First-principles data

Fm-3m Pt(111) deposited on P-3m1 SiTe2(0001) was studied in r²SCAN+rVV10, where its work of separation (WoS) equals 1.99 J/m^2, its d_min (film–substrate) equals 2.52 angstrom and its Φ(Pt) − Φ(SiTe2) equals 0.81 eV.